DFT results

When a neutral Ga vacancy (site 1 of 6) in a sheet of Ga6Se5S (36-atom cell, from the pure elements) is calculated with DFT (PBEsol), the formation energy E_f is 2.72 eV.

We ran DFT (r2SCAN) on Au₅AgSi (P4/mmm) and found that its lattice constant a is 4.193 Å and its cell length c is 7.001 Å.

We ran DFT (PBEsol) on the point defect P_S (site 3 of 3) in Y₃MnAlS₇ (P6₃) (1 of 14 replaced) (remark: not the ground state; doubtful: the moment doesn't fit the electron count, so bands are partly filled on this k-mesh) and found that its total magnetization of the cell is 8.5 Bohr magnetons and its largest local spin magnetic moment μ_spin is 3.617 Bohr magnetons.

When the neutral point defect v_Li in LiYW₂O₈ (P2/c) (48-atom cell, μi = μi(pure element)) is calculated with DFT (PBEsol), the formation energy E_f is 5.53 eV.